Crystal; Space group; Functional; Formation energy [eV atom⁻¹]; experiment
Mg₂HfS₄; Pnma, orthorhombic; r²SCAN; -1.60; -
Ba8Sr23TiO32; Pmmm; PBE0; -2.67; -
AgZnAl₂; R3m, rhombohedral; r²SCAN; -0.01; -
chalcopyrite copper gallium ditelluride; I4̄2d, tetragonal; GGA-PBEsol; -0.23; formation enthalpy -168.2 kJ/mol
CaLaAl₃O₇; P2₁, monoclinic; r²SCAN; -3.45; -
tin hypothiodiphosphate (Sn₂P₂S₆); R3̄, rhombohedral; r²SCAN+rVV10; -0.36; -
Cu2InBSe4; I-4; HSE; -0.39; -
CaNbB₄; P6/mmm, hexagonal; r²SCAN; -0.60; -